Calculated properties

amorphous indium-gallium oxide (1:5 In:Ga), O atom (bonded to 3 Ga; 3.80 Å from the defect) at an O vacancy (charge 0; the missing O was bonded to 4 Ga; nearest metals Ga at 1.5 Å, Ga at 2.0 Å, Ga at 2.3 Å, Ga at 2.4 Å and Ga at 3.3 Å) / DFT (r2SCAN) (remark: not checked against measurements; a learned potential made the glass; with the core hole its sign may differ) / O 1s binding energy shift in the initial-state approximation, relative to the O mean in the pristine film -0.87 eV / initial-state O 1s core-level binding energy shift relative to the same atom in the defect-free structure 0.11 eV
a single Pd adatom on Mo(211) / DFT (PBEsol) (remark: the same calculation in r2SCAN+rVV10 missed its lab check on barriers) / Ea for hopping along the fast-diffusion direction 0.293 eV / adatom migration barrier for hopping in the second most favorable direction 1.324 eV / exchange diffusion barrier with a surface atom 1.657 eV
cubic rocksalt (B1) Al0.67Sc0.33N with calcium and titanium substituting 8.33% and 8.33% of the cations, respectively, fully relaxed, single Al24Sc16Ti4Ca4N48 SQS / DFT (PBEsol) (remark: the same calculation in r2SCAN+rVV10 missed its lab check) / relative energy with respect to the wurtzite phase -11.1 meV per formula unit
product complex of the gas-phase protolysis Rh(hfac)(CO)2 + CH3CH(CH3)OH → Rh(CH3CH(CH3)O)(CO)2 + Hhfac, singlet; Hhfac: hexafluoroacetylacetone (enol), hfac: hexafluoroacetylacetonate / ωB97X-D3(BJ) / d(H–O) for the bond formed by the reaction 1.00 angstrom / hydrogen-oxygen bond order from Mayer analysis for the bond that the reaction forms 0.87
(0001) face of beta-Si3N4 bearing 6.0 fluorine atoms and 6.0 NH groups per square nanometer, etch step (*N)SiF3 + HF(g) + HF(g) → *NH + HF(g) + SiF4(g) (HF breaking the last Si-N back bond, with a second HF as the proton's relay; once the site has reacted with 2 HF), periodic slab with a lateral area of 1.50 nm² / rev-vdW-DF2//r2SCAN+rVV10 (remark: r2SCAN+rVV10 missed its lab check on barriers) / activation barrier relative to the adsorbed reactants 1.16 eV / transition state energy ETS referenced to the free reactants 0.35 eV / backward barrier from the surface-bound products 1.68 eV
AlAs (F-43m) with O on 6.25% of the As sites (1.4×10²¹ cm⁻³), periodic array of neutral dopants, at the undoped r2SCAN lattice, site symmetry 3m, no spin-orbit coupling / DFT (r2SCAN) (remark: not checked against measurements) / EV(doped) − EV(undoped) with the host cores aligned -0.055 eV / VBM spectral weight 79 % / proportion of the VBM wavefunction residing on O 1.1 % / exchange splitting of the valence band maximum (minority minus majority spin) 0.025 eV / CBM energy of the doped crystal relative to the pristine CBM, after alignment at the host cores 0.096 eV / spectral weight retained by the conduction band edge 85 %
freestanding (100) film of cubic-phase CeO2 (fluorite, space group Fm-3m) with a thickness of 6 cation layers, bare slab, in-plane cell relaxed, areas from the unrelaxed cell / HSE06 on r2SCAN+rVV10 geometries (remark: not checked against measurements; the k-mesh can miss a band edge) / E_vac − E_CBM(bulk) averaged over both faces 4.96 eV
SrZrO3 perovskite (2 Ga_Zr + 1 O vacancy per 8 f.u.), lowest-energy ordering among those sampled, stress-free, SG Amm2, pseudocubic lattice parameters a ≤ b ≤ c, single domain at 0 K under clamped (fixed-strain) conditions / r2SCAN+rVV10 with PBEsol's Born charges and ε∞ (remark: this method missed its lab check; the cell is polar, so this may be a frozen ferroelectric's response) / ⟨εs⟩ 31.6 / static dielectric tensor component εaa 30.6 / static dielectric constant along b 30.6 / static εr along c 33.7
solid Cd(C6H12N2)(Me)2 (C6H12N2 has SMILES C1CN2CCN1CC2), molecular crystal in the Pnma structure, primitive cell containing 4 formula units / rev-vdW-DF2 (remark: this method missed its lab check on differences between like compounds) / ZPE(gas) − ZPE(crystal) -2.7 kJ/mol
bare Ir(111), band of the Ir-H stretch of IrH bonded to 9 Ir and Si (one mode per cell) at the reacting site after the step SiH3* → SiH2* + H* (earlier: SiH4 dissociates at its bond to H), 1.0 nm² cell / r2SCAN+rVV10 (remark: one H had left the Si atom beforehand, which the equation doesn't show; the product may have lower forms) / mean bond length ⟨r⟩ of the stretching bonds 1.603 angstrom / interatomic force constant along the bond axis, from the Cartesian Hessian 14.9 eV/Å²
gaseous Co(SiH3)(CO), name: carbonyl(silyl)cobalt / binary-encounter-Bethe (BEB) theory on G0W0 levels//ωB97X-D3(BJ) (remark: not checked against measurements) / total cross section for ionization by electron impact at 70 eV 11.8 Å² / total cross section for ionization by electron impact at 100 eV 11.6 Å² / total cross section for ionization by electron impact at 200 eV 9.71 Å² / total cross section for ionization by electron impact at 500 eV 6.11 Å² / total cross section for ionization by electron impact at 1000 eV 3.84 Å²
hydrolytic Si–F bond cleavage by aqueous acid (H3O⁺) in the Si(SiH3)3–F cluster model of halogen-etched Si, 6 more waters included explicitly, 1 mol dm⁻³ etchant, proceeds directly with no adduct / ωB97M-V/C-PCM//B3LYP-D4 (remark: this method missed its lab check; probably too high, as the hydronium must stay beside the bond) / ΔGRC relative to isolated reactants (T = 25 °C) 40.8 kJ/mol / Gibbs energy at 25 °C of the activated complex (formation of Si–O, rupture of Si–F, 2 hydrogen transfers) taking the separated reactants as zero 76.6 kJ/mol / Gibbs free energy change from the separated reactants to the product complex at 25 °C 57.1 kJ/mol
elementary step Pt(CO)* + * → Pt* + CO* on Pt(111) / optB88-vdW//rev-vdW-DF2 (remark: the same calculation in rev-vdW-DF2 missed its lab check) / activation energy from the adsorbed reactant 0.62 eV
substitutional phosphorus on an tantalum site in a-Cu50Ta50, average over sites / DFT (r2SCAN) (remark: this method missed its lab check; a learned potential made the glass; some hops differ from the host atom's; only 1 site gave a value; sites were chosen for an easy hop of the host's atom) / Ea(vacancy hop) − Ea(Ta self-hop), from barrier difference minus vacancy binding 0.48 eV
surface reaction HCOOH_ads → CHOH_ads + O_ads on Ru(0001) with 2.0 × 10¹⁴ cm⁻² of preadsorbed CH2CHCHCH2, simulation cell of 1.02 nm² in the surface plane / harmonic transition-state theory on optB88-vdW//rev-vdW-DF2 (remark: the same calculation in rev-vdW-DF2 missed its lab check on clean surfaces' barriers) / log10 of the forward rate coefficient in s⁻¹ at 200 °C 3.6 / log10 of the forward rate coefficient in s⁻¹ at 300 °C 5.1 / log10 of the forward rate coefficient in s⁻¹ at 400 °C 6.2
interstitial H near the orthorhombic HfO2(100)/amorphous SiO2 interface, site 4.0 Å deep in the orthorhombic HfO2 from interface 2, bound to 1 O (charge +1) or to 3 Hf (charge -1) / hybrid DFT (HSE06) (remark: one site in one model; the H stays a proton, with its electrons on the stack's own atoms; this method missed its lab check) / effective U for charge state 0 -2.46 eV
the aqueous cleavage of the Si-Ge bond of Si(OH)3-GeH3 (a cluster model of SiGe) by water (helped by NH3), 3 further explicit waters, etchant at 1 mol/L, associative path / ωB97M-V/SMD//B3LYP-D4 (remark: this method missed its lab check) / ΔGRC relative to isolated reactants (T = 25 °C) 14.4 kJ/mol / G(TS1) − G(separated reactants) for Si–O formation at 25 °C 58.2 kJ/mol / ΔG of the first intermediate (adduct) vs. separated reactants at 25 °C 53.9 kJ/mol / Gibbs free energy of the second intermediate (adduct) relative to the separated reactants at 25 °C 41.7 kJ/mol / ΔG(INT3) vs. separated reactants (bond broken, new group on the center, 25 °C) -4.7 kJ/mol / ΔG(isolated reactants → H-transfer TS4) at 25 °C 10.4 kJ/mol
amorphous indium gallium zinc oxide with an atomic ratio of In:Ga:Zn = 1:4:1, Ga atom (bonded to 4 O; 3.42 Å from the defect) at an O vacancy holding one H (charge -1; as H on metal; the missing O was bonded to 1 In, 2 Ga and 1 Zn; nearest metals Ga at 1.7 Å, Zn at 2.1 Å, In at 2.3 Å, Ga at 2.6 Å and Ga at 3.4 Å) / LAK on r2SCAN geometries (remark: such values missed their lab check; a learned potential made the glass; metals trap two of the electrons, and in HSE06 such forms are almost never as stable as charge +1; includes a lasting rearrangement of the glass) / C_Q(⁷¹Ga) 9.7 MHz
CH4* scission to CH3* + H* on Si-terminated Mo3Si (110) precovered by 7.4 CH3 nm⁻², simulation cell of 1.35 nm² in the surface plane / rev-vdW-DF2 (remark: this method missed its lab check on clean surfaces' barriers; the layer has a lower arrangement that the search missed; the barrier may be too high, as the path starts above the reactants' lowest state; the layer rearranges into a higher form than its reference, and a lower one may exist) / activation energy from the adsorbed reactant 1.28 eV / transition-state level on the energy profile, with the gas-phase reactant as zero 1.16 eV / ΔETS relative to the clean surface (gas-phase reference for both) 0.25 eV
elementary reaction SiH2I2* → SiHI2* + H* on the Si-terminated (111) surface of C54-phase TiSi2 at a preadsorbed Br coverage of 8.8 nm⁻², simulation cell of 1.36 nm² in the surface plane / r2SCAN+rVV10//rev-vdW-DF2 (remark: the same calculation in rev-vdW-DF2 missed its lab check on clean surfaces' barriers; the surface itself rearranges; the layer rearranges into a lower form than its reference; the layer has a lower arrangement that the search missed; the barrier may be too high, as the path starts above the reactants' lowest state; counts from the reactant's rearranged layer; the top may be too high, as its layer is in a higher form than the reactant's; the search may have missed a lower arrangement of the layer; may include a further rebuilding of the surface; the layer is metastable) / activation energy from the adsorbed reactant 2.23 eV
amorphous indium gallium zinc oxide with an atomic ratio of In:Ga:Zn = 3:2:1, In atom (bonded to 6 O; 3.82 Å from the defect) at an O vacancy holding two H (charge 0; as two H on metals; the missing O was bonded to 1 In and 2 Ga; nearest metals Ga at 2.1 Å, In at 2.1 Å, Ga at 2.4 Å, Ga at 3.2 Å and In at 3.7 Å) / HSE06 on r2SCAN geometries (remark: such values missed their lab check, which had only other elements; a learned potential made the glass) / ¹¹⁵In quadrupolar coupling constant C_Q -190 MHz
ruthenium monosilicide (Pm-3m), W at an interstitial site / optB86b-vdW on r2SCAN geometries (remark: not checked against measurements; it pushes an atom of Si off its site) / E_sol(W) vs. bulk W 7.71 eV
cubic gallium arsenide, complex of Ga-site Mg and H at an interstitial site, total magnetization (μB): 1 for q = -1, 0 for q = -2, metastable minimum for q = -1 / hybrid DFT (HSE06) (remark: one charge is never the lowest (negative U); the pair isn't bound at some charges; depends on the cell's size; such energies were too low in their lab check) / vertical optical emission energy, conduction band to defect, charge -1 before capture 0.89 eV / vertical photoionisation energy for hole release from charge state -1 0.46 eV
zirconium nitride (Fm-3m), Cu randomly substituted for Zr, c = 12.0/100 per lattice site, or 24% relative to Zr sites only / LDA on PBEsol geometries (remark: the lattice partly rebuilt itself on relaxing; not fully relaxed) / density of states at the Fermi level 0.17 states/(eV atom)
CH3CNCH(CH2)CH2 surface species on a NiAl(100) slab with aluminum termination / r2SCAN+rVV10//rev-vdW-DF2 (remark: the same calculation in rev-vdW-DF2 missed its lab check) / formation energy referenced to gas-phase CH4, NH3 and H2 3.56 eV
non-crystalline HfO2 carrying 6.7 fluorine atoms per nm² of surface, surface Hf atom (bonded to 3 O and 3 F, and to O of the adsorbate; 2.7 Å below the adsorbate-free surface's top heavy atom) beside intact adsorbed MoO2Cl2, areal coverage of 0.84 per square nanometer / PBEsol ΔSCF on r2SCAN+rVV10 geometries (remark: its lab check passed, but had no case like this; one small patch, and a learned potential made the glass; the surface is metastable, as it has a lower form; its calibration, in a metal, may not carry over; at best metastable, as a reacted form is lower; less sure for a transition metal in a compound) / binding energy Eb of the hafnium 4f7/2 level with respect to the vacuum level of the surface without adsorbates (calibrated to one measured line) 22.22 eV
a single Al adatom on graphene under 3% of biaxial tension / rev-vdW-DF2 (remark: the same calculation in r2SCAN+rVV10 missed its lab check on barriers) / Ea for hopping along the fast-diffusion direction 0.096 eV
Mo(110)/wz-Al0.67Sc0.33N(0001)/Mo(110) heterostructure under short-circuit conditions, 8 cation planes thick, ordered alloy with zigzag chains of the rarer cation, bcc Mo strained to fit the film, abrupt single-domain model, with 1/3 N removed for each outermost cation at its top interface, polarized away from the top interface / RPBE on r2SCAN+rVV10 geometries (remark: not checked against measurements; includes any change in the interface's reconstruction) / energy change from the stoichiometric interface (relative to N2 at 0 K, uncorrected) 1.46 eV per N removed
single adatom of Co on the Cu(111) substrate capped with one pseudomorphic Ir layer / transition-state theory on PBEsol (remark: not checked against measurements; probably depends on the cell's size; the added element's arrangement is assumed; the prefactor is assumed, and may be tenfold off) / per-path rate constant for hopping in the lowest-barrier direction at 25 °C 1.8e+07 s⁻¹ / per-path rate constant for hopping in the lowest-barrier direction at 100 °C 2.9e+08 s⁻¹ / per-path rate constant for hopping in the lowest-barrier direction at 250 °C 7.5e+09 s⁻¹ / per-path rate constant for hopping in the lowest-barrier direction at 400 °C 4.9e+10 s⁻¹
amorphous gallium-zinc oxide (1:2 Ga:Zn), Zn atom (bonded to 4 O; 2.69 Å from the defect) at interstitial H (charge +1; as a hydroxyl; nearest metals Ga at 2.5 Å, Zn at 2.6 Å, Zn at 2.7 Å, Ga at 2.8 Å and Zn at 3.0 Å) / DFT (r2SCAN) (remark: not checked against measurements; a learned potential made the glass; includes a lasting rearrangement of the glass; without the cell's charged background, about 0.2 eV higher per unit of positive charge; with the core hole its sign may differ) / Zn 1s binding energy shift in the initial-state approximation, relative to the Zn mean in the pristine film 0.06 eV / initial-state Zn 1s core-level binding energy shift relative to the same atom in the defect-free structure 0.05 eV
rutile germanium dioxide, complex of O-site F and Ge-site Ga, charge 0, atom: O with 2 Ge at 1.86 Å and 1 Ga at 1.93 Å, 1.9 Å from the defect / r2SCAN ΔSCF (remark: such values missed their lab check) / O 1s core-level binding energy shift from the defect-free crystal -0.43 eV / initial-state component of the oxygen 1s XPS chemical shift, referenced to the defect-free host -0.49 eV / final-state relaxation contribution to the O 1s BE shift from the perfect-lattice value 0.06 eV
amorphous indium gallium zinc oxide with an atomic ratio of In:Ga:Zn = 2:1:2, O vacancy (charge 0) / DFT (r2SCAN) (remark: not checked against measurements; a learned potential made the glass; with the core hole its sign may differ; some sites may ionize in a larger cell; some sites include a lasting rearrangement of the glass) / initial-state O 1s BE shift (avg. over O within 4 Å of the defect vs. same atoms without it, avg. of 27 sites) 0.00 eV / ΔBE(O 1s) (initial state, with defect minus without for the same atoms, mean over O at r ≤ 4 Å from the defect, min over 27 sites) -0.16 eV / initial-state O 1s binding energy shift (averaged over O atoms within 4 Å of the defect, relative to the same atoms in the defect-free structure, maximum of 27 sites) 0.17 eV / 1σ scatter of initial-state O 1s core-level binding-energy shifts over 27 sites, each averaged over the O within 4 Å of the defect, with respect to the same atoms in the defect-free structure 0.09 eV